Within MS2, intermetallic Re2CoGa (No. 216) (at the lattice parameters of Mn2CoGa) is found to have a net moment of 0.4 μB per atom.